{"formula": "BaSb2", "sg": "Cmmm", "xc": "PBE", "density of states within about 0.2 eV of the Fermi level [states/eV per atom]": 0.541, "mean Fermi velocity [10⁵ m/s]": 4.655, "energy relative to the P21/m structure [meV/atom]": 80.01}
{"formula": "rhombohedral PbCd3S4", "sg": "R3m", "xc": "PBEsol", "energy of formation [eV per atom]": -0.52}